We ran HSE06 on trigonal Rh5Co (P-3m1) and found that its density of states within about 0.2 eV of the Fermi energy is 0.729 states/eV per atom, its spin polarisation near the Fermi level is -13.02 % and its largest local spin magnetic moment μ_spin is 2.323 μB.

We ran HSE06+D3(BJ) on hexagonal NbMo2Se4Te2 (P-6m2) and found that its total magnetic moment per atom is 0.11 μ_B/atom.

When rhombohedral Ti3VCrN5 (R3m) ((0001) in-plane biaxial strain of +1%) is calculated with PBEsol, the mean atomic volume is 9.0 A^3/atom.

When orthorhombic NiPd4In (Cmmm) is calculated with PET-OMat-S (machine-learned potential), the VRH shear modulus G is 45.15 GPa, the VRH-averaged elastic modulus E is 123.1 GPa, the Poisson's ratio from the Hill-averaged bulk and shear moduli is 0.363, the longitudinal sound speed in the polycrystalline material is 4.410 km s⁻¹, the shear sound speed (polycrystalline) is 2.042 km s⁻¹ and the θD from elastic constants is 275.8 K.

We ran PBEsol+DMFT on orthorhombic CdMn2SSe2 (Imm2) (in the unit cell of CdZn2SSe2) and found that its long-time d-shell moment in the paramagnet (maximum over sites) is 4.763 μB and its largest unscreened (instantaneous) d-shell local moment is 4.787 μB.

We ran r²SCAN+rVV10 on monoclinic Ge2Sb4SeTe7 (Pm) and found that its d_min(Ge–first shell) is 2.810 Å and its longest Ge bond length in the first coordination shell is 2.815 Å.

We ran HSE06 on tetragonal Ta3HfO8 (I4/mmm) (remark: doubtful: the cell's symmetry or starting geometry may have kept it from a lower structure) and found that its E_f is -2.60 eV per atom.

When trigonal PbMoF6 (P312) (+1.5% [0001] uniaxial strain) is calculated with LAK, the total magnetic moment per atom is 0.25 μ_B/atom.

When triclinic BeCu2PbTe4 (P1) is calculated with SevenNet-0 (machine-learned potential), the B0 is 43 GPa.

We ran MS-PBEl on tetragonal ZrPd (P4/nmm) (in the unit cell of NbPd) and found that its calculated band-gap energy is 0.00 eV.

We ran r2SCAN on tetragonal CaVO2H (P4/mmm) and found that its E_f is -2.28 eV per atom.

When monoclinic Ag3Pd5 (C2/m) (C2/m configuration, 46% heteroatomic pairs) is calculated with HSE06, the density of states within about 0.2 eV of the Fermi energy is 0.525 states/eV per atom.

When hexagonal Ni7Ag2 (P-62m) (in the unit cell of Ni7Cu2) is calculated with r2SCAN, the total magnetic moment per atom is 0.49 μ_B/atom.

When MgHg4SSe4 (R3m) is calculated with PET-OMat-S (machine-learned potential), the mean atomic volume is 29.2 A^3/atom.

We ran r²SCAN+D3(BJ) on monoclinic C6H8N2O2 (P21/c) ((001) in-plane biaxial strain of +2.4%) (remark: doubtful: the cell may not be fully relaxed) and found that its electron effective mass is 2.78 m0.

We ran HSE06 on Rb4CuAu3O8 (Cm) and found that its d_min(Rb–first shell) is 2.795 Å and its longest Rb bond length in the first coordination shell is 3.148 Å.

When tetragonal Ir3Co4Rh (P4mm) is calculated with MACE-MPA-0 (machine-learned potential), the C44 is 172.5 GPa, the Poisson's ratio from the Hill-averaged bulk and shear moduli is 0.280, the longitudinal sound speed in the polycrystalline material is 5.587 km s⁻¹, the shear sound speed (polycrystalline) is 3.089 km s⁻¹ and the θD from elastic constants is 438.1 K.

We ran HSEsol on monoclinic Ca3MgMo4O16 (C2) and found that its calculated Eg^dir is 4.161 eV.

When tetragonal Cs2ScI5 (P4/mmm) (+1.5% [001] uniaxial strain) is calculated with HSE06, the mean transverse strain ε_trans is -0.303 %.

We ran PBEsol on FeCoPtNi (Pmmm) and found that its density of states within about 0.2 eV of the Fermi energy is 0.759 states/eV per atom, its average band velocity magnitude at EF is 3.585 10⁵ m/s, its spin polarisation near the Fermi level is -38.68 % and its largest local spin magnetic moment μ_spin is 2.847 μB.

When tetragonal CaAg6Sn2 (P4/mmm) is calculated with r²SCAN-L, the mean atomic volume is 21.8 A^3/atom.

When rhombohedral In3Ga4N3As4 (R3m) is calculated with r2SCAN, the density of states within about 0.4 eV of the Fermi energy is 0.090 states/eV per atom.

When Al4Si3GeO14 (R-3m) is calculated with rigid-ion Morse (force field), the B0 is 244 GPa.

We ran r2SCAN on triclinic AlPO2Se2 (P1) and found that its mean atomic volume is 21.4 A^3/atom.